Computed values

Within DFT-PBEsol, Mn substituting for Ni in PtNi3 [P63/mmc] (1 in 18) is found to have a lattice parameter a of 5.110 Å, a unit-cell parameter c of 4.156 Å, an average bond length at the dopant site (12 nearest neighbors) of 2.556 Å and a change in average atomic volume of 0.613 %.
Within DFT-r2SCAN, Zn3Co2Hf3 [#189] is found to have a lattice parameter a of 6.751 Å, a unit-cell parameter c of 3.246 Å, a D_calc of 11.01 g/cm³, an avg. NN distance rNN of 2.616 Å and a minimum atomic pair distance r_min of 2.589 Å.
Mn_Al in B2 AlCo [#221] (12.5% Mn substitution) was studied in DFT-PBEsol, where its lattice parameter a equals 2.823 Å, its average bond length at the dopant site (8 nearest neighbors) equals 2.439 Å and its change in average atomic volume equals -0.019 %.
wolframite-type ScTaO4 [P2/c] was studied in DFT-HSE06, where its lattice parameter a equals 4.801 Å, its unit cell dimension b equals 5.686 Å and its unit-cell parameter c equals 5.109 Å.
Sb substituting for Te (site 3 of 4) in Cd6SSeTe4 [P3m1] (1 in 12) was studied in DFT-r2SCAN, where its lattice parameter a equals 4.490 Å, its unit-cell parameter c equals 22.22 Å, its average bond length at the dopant site (4 nearest neighbors) equals 2.756 Å and its change in average atomic volume equals -0.265 %.
Sc3Pd12In [P4/mmm] was studied in DFT-r2SCAN, where its lattice parameter a equals 3.980 Å and its unit-cell parameter c equals 15.93 Å.
Within HSE06+D3, Hf4ZrSe10 [C2/m] is found to have a lattice parameter a of 6.481 Å, a unit cell dimension b of 18.72 Å, a unit-cell parameter c of 6.325 Å, a D_calc of 6.904 g/cm³, an avg. NN distance rNN of 2.661 Å and a lattice angle β of the conventional cell of 90.01 °.
Ga2In2P3As [#42] was studied in DFT-r2SCAN, where its lattice parameter a equals 8.064 Å, its unit cell dimension b equals 8.091 Å and its unit-cell parameter c equals 11.54 Å.
MoTa [#129] was studied in DFT-r2SCAN, where its lattice parameter a equals 3.209 Å, its unit-cell parameter c equals 12.96 Å, its D_calc equals 13.79 g/cm³, its avg. NN distance rNN equals 2.752 Å and its minimum atomic pair distance r_min equals 2.711 Å.
Within DFT-r2SCAN, Al2Zr3O [#213] is found to have a lattice parameter a of 7.368 Å.
Within DFT-r2SCAN, Cd_Ga in Ga3In2NiY3 [#157] (1 out of 9) is found to have a lattice parameter a of 7.153 Å, a unit-cell parameter c of 4.341 Å, an average bond length at the dopant site (6 nearest neighbors) of 2.840 Å and a change in average atomic volume of 0.908 %.
Ir3Ru2NiBa3As6 [#22] was studied in DFT-r2SCAN, where its lattice parameter a equals 5.819 Å, its unit cell dimension b equals 12.76 Å, its unit-cell parameter c equals 17.25 Å, its D_calc equals 8.810 g/cm³, its avg. NN distance rNN equals 2.621 Å and its mean nearest-neighbour (NN) distance of arsenic for a coordination number of 4 equals 2.427 Å.